## near-interface oxygen vacancy in a-Al2O3/a-InGaZnO4, 1.5 Å into the amorphous InGaZnO4 from interface 1
HISS results
remark: one site in one model; shallow levels aren't counted; a nearby site is lower; a lower state of another sort isn't counted; the carrier is trapped on other atoms nearby; a lower structure may be missing
equilibrium trap charge state with EF at Ev of a-InGaZnO4: 2 e
stable charge q with the Fermi energy at the amorphous InGaZnO4 conduction-band edge: 0.00 e

## an O vacancy near the interface of amorphous SiO2 on amorphous InGaZnO4 (model 2), 0.4 Å into the amorphous SiO2 from interface 1, at a site bonded to 2 In + 1 Si
HISS results
remark: one site in one model; shallow levels aren't counted; includes a wider rearrangement of the stack
equilibrium trap charge state with EF at Ev of a-InGaZnO4: 2 e
stable charge q with the Fermi energy at the amorphous InGaZnO4 conduction-band edge: 0.00 e